clean Ru(0001) surface, reaction HfCl4 → HfCl3* + Cl* at a full inhibitor layer of isopropanol (bound by iPrOH → C3H7O* + ½ H2; 3.8 per nm²), 1.57 nm² supercell / optB88-vdW//r2SCAN+rVV10 (remark: not checked against measurements; the inhibitors move aside, over an unknown barrier) / reaction energy (from the separated reactants to the adsorbed products): -1.44 eV
amorphous In-Zn oxide (In:Zn = 1:3), O atom (of a hydroxyl; neighbours Zn at 2.05 Å (which has 4 O), Zn at 2.09 Å (4 O), Zn at 2.13 Å (5 O); H at 0.968 Å; 0.97 Å from the defect) at interstitial H (charge +1; as a hydroxyl; nearest metals Zn at 2.3 Å, Zn at 2.4 Å, Zn at 2.5 Å, Zn at 2.6 Å and Zn at 2.7 Å) / HSE06 ΔSCF on r2SCAN geometries (remark: a learned potential made the glass; without the cell's charged background, about 0.2 eV higher per unit of positive charge) / core-level O 1s binding-energy shift (relative to its element's mean in the defect-free film): 1.45 eV
4H-CSi, interstitial hydrogen next to a vacant carbon site, 4H polytype, charge 0, spin 1/2, on the quasi-cubic site of C, about Cs symmetry, nucleus: Si with 1 H at 1.56 Å and 3 C at 1.86 to 1.88 Å, 3.26 Å from the atom with the most spin / HSE06 / net spin on the atom (in its Voronoi cell): 0.118 electrons / net s spin on the atom (in its PAW sphere): 0.018 electrons / net p spin on the atom (in its PAW sphere): 0.066 electrons / net d spin on the atom (in its PAW sphere): 0.004 electrons
the gas-phase ion-pair formation e⁻ + AlHBr2 → AlHBr⁺ + Br⁻ + e⁻ / CCSD(T)//ωB97X-D3(BJ) (remark: not checked against measurements) / thermochemical threshold energy at 0 K: 8.35 eV
CsCl-type RuSi (space group Pm-3m) / RPBE (remark: not checked against measurements) / Fermi surface area summed over both spins: 18.1 Å⁻² / mean Fermi velocity: 11.1 ×10⁵ m/s / density of states at the Fermi level: 0.135 states/(eV atom)
amorphous In-Ga oxide (In:Ga = 1:1), O atom (bonded to 3 In; 3.35 Å from the defect) at interstitial H (charge +1; as a hydroxyl; nearest metals In at 2.7 Å, In at 2.7 Å, In at 2.9 Å, Ga at 2.9 Å and In at 3.0 Å) / HSE06 on r2SCAN geometries (remark: such values missed their lab check; a learned potential made the glass) / quadrupole coupling C_Q of ¹⁷O: 5.03 MHz
bare Cu(111), reaction RuO4 → RuO4* (between the inhibitors) at a full inhibitor layer of benzenethiol (bound by PhSH → C6H5S* + ½ H2; 5.4 per nm²), less one molecule per cell,, 1.48 nm² cell, gas at 10 Pa / transition-state theory on r2SCAN+rVV10 (remark: not checked against measurements; from a constrained structure, not a true saddle; the adsorbed precursor is ionized, so this holds only at about one per cell; the inhibitors move aside, over an unknown barrier; the top may be a constrained point on the way into the layer; with estimated vibrations) / log10 of the net rate per site in s⁻¹, ignoring competing reactions (150 °C): 2.2 / log10 of the net rate per site in s⁻¹, ignoring competing reactions (250 °C): 1.9 / log10 of the net rate per site in s⁻¹, ignoring competing reactions (350 °C): 1.8
CoSi2-on-CoSi2(111) thermal ALD (Si-terminated starting surface, Co(CO)3(NO) pulse, then SiHCl3 pulse, then H2 pulse), doses: 10 Pa for 2 s then 100 Pa for 10 s then 100 Pa for 10 s, with 5 s purges / a mean-field microkinetic model on rev-vdW-DF2 (worse than guessing on published processes) (remark: this model missed its lab check; the model has no sink for the precursor's carbon, so any that stays limits growth; some by-products' volatility is assumed; no growth of CoSi2, with solid Si3N4 favoured; that may be false, as this functional puts deposition too far uphill; not yet steady) / net Co growth per cycle (100 °C): 0.00 atoms/nm² / net Si growth per cycle (100 °C): 0.00 atoms/nm²
amorphous indium zinc oxide (1:2 In:Zn) with one O replaced by F, charge -1, as a fluoride ion, with two electrons trapped near it, with F bonded to Zn at 1.97 Å, Zn at 2.07 Å, Zn at 2.16 Å / r2SCAN (remark: a learned potential made the glass; in a larger cell the conduction band may take its electrons) / highest harmonic wavenumber of the defect's atoms, with the host held: 374 cm-1 / Bader charge of that F: -0.80 e
amorphous InGaZnO4, O atom (bonded to 2 Ga and 1 Zn; 3.94 Å from the defect) at an O vacancy holding one H (charge +1; as H on metal; the missing O was bonded to 2 In and 1 Ga; nearest metals Ga at 1.8 Å, In at 2.2 Å, In at 3.0 Å, Ga at 3.7 Å and Ga at 3.7 Å) / LAK on r2SCAN geometries (remark: such values missed their lab check; a learned potential made the glass) / quadrupole coupling C_Q of ¹⁷O: 5.12 MHz
zinc oxide (ZnO), fluorine atom occupying an oxygen lattice site, ground-state structure at each charge state q / r2SCAN (remark: not checked against measurements) / lowest principal value of the elastic dipole (positive if it expands the crystal) (charge +1, Fermi level at the valence band top): 4.9 eV / middle principal value of the elastic dipole (positive if it expands the crystal) (charge +1, Fermi level at the valence band top): 6.1 eV / highest principal value of the elastic dipole (positive if it expands the crystal) (charge +1, Fermi level at the valence band top): 6.1 eV
aqueous SiF3-CH2SiH3 + F⁻ reaction (Si-C cleavage, SiC or SiCO cluster model), microsolvated by 3 extra waters, 1 mol/L etchant, associative route, not the most favorable path found / PBE0-D3(BJ)/SMD//B3LYP-D4 (remark: this method missed its lab check; rough, as a constrained structure stands in for a saddle) / Gibbs energy barrier at 25 °C (largest rise from the reactants or any minimum reached first): 121.0 kJ/mol